DFT results

With r²SCAN+rVV10, we obtain for polar orthorhombic HfO₂ (space group Pca2_1) with 6.25% of the cations replaced by Y and 6.25% by V (cell and ions relaxed to zero stress, single Hf₂₈Y₂V₂O₆₄ SQS cell) (remark: not checked against measurements) a unit-cell dimension a of 5.266 Å, a lattice parameter b of 5.018 Å and a c lattice parameter of 5.058 Å.
With harmonic transition-state theory on rev-vdW-DF2, we obtain for the reaction CH2CCHNH* → CH2CCHN* + H* on Al/Cu-terminated θ-CuAl2(101) (remark: this method missed its lab check on barriers) a log10 of the forward rate constant in s⁻¹ at 200 °C of -5.3, a log10 of the forward rate constant in s⁻¹ at 300 °C of -2.1 and a log10 of the forward rate constant in s⁻¹ at 400 °C of 0.2.
With transition-state theory with Eckart tunneling on r²SCAN-D4//ωB97X-D3(BJ), we obtain for the reaction of TaH₂I₃ with H₂ to form TaH₃I₂ and HI in the gas phase (remark: the same calculation in ωB97M-V missed its lab check on rates) a log₁₀ of the second-order rate constant (cm³ molecule⁻¹ s⁻¹) in the infinite-pressure limit at 100 °C of -32.0, a log₁₀ of the second-order rate constant (cm³ molecule⁻¹ s⁻¹) in the infinite-pressure limit at 200 °C of -27.6, a log₁₀ of the second-order rate constant (cm³ molecule⁻¹ s⁻¹) in the infinite-pressure limit at 300 °C of -24.7 and a log₁₀ of the second-order rate constant (cm³ molecule⁻¹ s⁻¹) in the infinite-pressure limit at 400 °C of -22.7.
Calculations on Si on Y's site next to Zr on Y's site in cubic Y2O3 in Ia-3 (charge -1, C1 symmetry, local vibrational mode: the highest of 2 found about its light atoms, mainly a stretch of O-Si) with RPBE at r²SCAN's lattice (remark: its lab check passed, but had no case like this) yield a harmonic vibrational wavenumber of 728 cm^-1.
With r²SCAN, we obtain for an O atom (bonded to 3 Ga; 3.17 Å from the defect) at an O vacancy with one H 3.9 Å away (charge -1; as H on metal; the missing O was bonded to 2 Ga and 2 Zn; the metals nearest to the vacant site are Ga at 1.4 Å, Ga at 1.7 Å, Ga at 2.1 Å, Ga at 3.0 Å and Ga at 3.6 Å) in amorphous Ga-Zn oxide (Ga:Zn = 5:1) (remark: not checked against measurements; a learned potential made the glass; metals trap two of the electrons; without the cell's charged background, about 0.2 eV higher per unit of positive charge; with the core hole its sign may differ) an initial-state contribution to the O 1s binding energy shift from the average over O atoms in the defect-free film of 0.45 eV and an initial-state ΔBE(O 1s) vs. the same atom without the defect of 0.01 eV.
Calculations on a 3-atom Ti cluster on hydroxylated monoclinic HfO2(-111), with 2.3 terminal OH and 2.3 bridging OH per nm² (lowest form found, including any reaction with the surface) with GGA-PBEsol (remark: the same calculation in r2SCAN+rVV10 missed its lab check; it reacts with the surface, and a lower structure may well be missing) yield a formation energy per atom relative to the bulk metal of 0.86 eV and a cluster binding energy per atom with respect to atoms in vacuum (> 0 if bound) of 4.96 eV.
With RPBE molecular dynamics, we obtain for a recoiling F atom in aluminum fluoride (α-AlF₃ structure, PKA bonded to 2 Al, 176-atom cell, T = 0 K, PKA direction [0.7 0.3 -1 0.95], 28° off the closest bond direction, path passing 0.8 Å from the F atom 5.0 Å downstream) (remark: not checked against measurements) a minimum recoil energy to leave any persistent lattice defect of 41.0 eV.
With r²SCAN, we obtain for an O atom (bonded to 4 Zn; 3.11 Å from the defect) at an O vacancy (charge 0; the missing O was bonded to 1 In, 1 Ga and 2 Zn; nearest metals Zn at 1.6 Å, Zn at 1.7 Å, In at 2.2 Å, Ga at 2.4 Å and Zn at 2.8 Å) in amorphous In-Ga-Zn oxide (In:Ga:Zn = 1:3:6) (remark: such values missed their lab check; a learned potential made the glass) a nuclear quadrupole coupling constant C_Q of ¹⁷O of 2.92 MHz and an asymmetry η_Q of the quadrupole coupling tensor of 0.21.
With ωB97X-D3(BJ), we obtain for the gas-phase abstraction WBr5 + GeH3 → WBr4 + GeH3Br a ΔS_rxn at 298 K and 1 bar of -3.3 J/(mol K) and a ΣZPE(products) − ΣZPE(reactants) of 7.7 kJ mol⁻¹.
With optB88-vdW on rev-vdW-DF2 geometries, we obtain for an ordered monolayer of the carboxylic acid C12H25NO2 (R-COOH → RCOO* + ½ H2, R = 11-aminoundecyl) on bare (100)-oriented copper surface (molecular coverage 3.94 nm⁻², 1 per periodic cell) (remark: this kind of calculation missed its lab check; such changes were mostly too negative; noisy by about 0.05 eV) an overlayer-induced change in work function ΔW of -0.52 eV.
With r²SCAN+rVV10, we obtain for Mo(CO)₆/θ-TaN(0001) with a full monolayer of NH on the next-layer N positions (molecular adsorption, coverage 1.12 nm⁻²) (remark: not checked against measurements; an idealized termination) a ΔE_ads (negative means binding) of -0.46 eV.
With rev-vdW-DF2, we obtain for the band of the Si-N stretch of NH2 bonded to Hf and Si (4 modes per cell) at the reacting site after the step N-H* + Hf(OMe)4 → N-Hf(OMe)3* + MeOH on β-Si₃N₄(0001) covered with NH₂ (6.0 nm⁻²) and NH (6.0 nm⁻²) (simulation cell of 1.5 nm²) (remark: not checked against measurements; the product may have lower forms) an infrared intensity per cell for polarization perpendicular to the surface of 230 km/mol.
Calculations on In–N bond cleavage in [In(OH)₃–NH₂]⁻ (a cluster model of InN in alkaline solution) by aqueous HF₂⁻ (3 additional explicit water molecules, 1 M etchant, alternative to the lowest pathway found, incoming group binds to the metal first) with r²SCAN-D4/SMD//B3LYP-D4 (remark: this method missed its lab check; continuum solvation is poor at so high a charge; the metal has fewer neighbors than in many solids, so may react far more easily than its film; the metal may hold too few waters; ωB97M-V's barriers on metals are below measured ones) yield a largest free energy barrier at 25 °C measured from the reactants or any preceding minimum of 41.1 kJ mol⁻¹.
Calculations on the band of the Si-H stretch of SiH bonded to three Si (one mode per cell) at the reacting site after the step AsH3(g) → AsH2* + H* (at the two atoms of one dimer (bare Si and bare Si)) on clean Si₀.₇₅Ge₀.₂₅(001)-2×1 (simulation cell of 2.4 nm²) with rev-vdW-DF2 (remark: the product may have lower forms) yield a mean bond distance of the stretching bonds of 1.505 Å.
Calculations on an extra Sb atom in amorphous Ru70Ta30 (relaxed from the largest voids, mean over sites) with PBEsol on r²SCAN geometries (remark: not checked against measurements; a learned potential made the glass; other atoms move most in some hops) yield a solution energy at the transition state of the lowest-barrier hop (bulk Sb reference) of 1.92 eV.
With PBEsol on HSE06 geometries, we obtain for a substitutional Ni impurity at the Ti site (Ni_Ti) in anatase titanium dioxide in I4₁/amd (charge -1, spin 1/2, about D2d symmetry, nucleus: Ti with 6 O at 1.93 to 2.03 Å, 2.99 Å from the atom with the most spin, mean of 4 alike) (remark: not checked against measurements) an e²qQ/h of ⁴⁷Ti of -4.83 MHz.